DFT results

Formula & Symmetry & Method & Calculated energy band gap [eV] \\
\hline
Al4P2AsSb & I-42m & HSE06 & 1.57 \\